{"formula": "Re cluster (n = 5) deposited on α-cristobalite SiO2(101) with 4.9 Q³ (single) silanols per nm²", "case": "most stable 3D or vertical isomer", "xc": "r2SCAN+rVV10", "remark": "may include a change of the surface itself", "closest Re···Re contact within the cluster [Å]": 2.28, "nearest-neighbour distance to surface O [Å]": 2.20, "net Bader charge of the cluster [e]": 0.09, "total Hirshfeld spin moment of the cluster [μB]": 2.9, "cluster–substrate binding energy excluding the relaxation of the detached cluster (positive = bound) [eV]": 2.57}